Computed values

HSE gives a fluorine-for-nitrogen substitution in orthorhombic N2OSi2 (Cmc21, #36) (each chemical potential set to the energy per atom of the pure element) (remark: not checked against measurements) a formation energy with Fermi level in mid gap of 1.48 eV and a formation energy with Fermi level at valence band top (charge 0) of 1.48 eV.